Compound & Symmetry & Case & Theory & Remark & Result & measured \\
\hline
CdS & R3m & neutral S vacancy (site 3 of 3), 24-atom cell & hybrid DFT (HSE06) & - & theoretical widest gap near the Fermi level 2.219 eV; theoretical gap between filled and empty levels 2.219 eV & undoped CdS (hexagonal (greenockite)): band gap 2.42 eV (direct) \\
Sc$_{5}$MnCu$_{4}$ & #123 & - & DFT (r2SCAN) & doubtful & elastic constant C44 49.72 GPa; Poisson's ratio (Hill average) 0.295; longitudinal speed of sound in a polycrystal 5.204 km/s; transverse speed of sound in a polycrystal 2.804 km/s; elastic Debye temperature 359.8 K & - \\
Cd$_{6}$S$_{5}$Se & #8 & neutral S self-interstitial ($\mathrm{S_{i}}$), supercell size: 24 atoms & DFT (r2SCAN) & - & largest shift of a host atom 1.206 Å & - \\
AgHS & #39 & nanosheet, 4L & r2SCAN+D3(BJ) & - & cleavage energy 0.36 J/m² & - \\